DFT results

We ran DFT (r2SCAN) on IrPTe [Pbca] and found that its shear modulus μ is 101 GPa and its Young modulus is 250 GPa.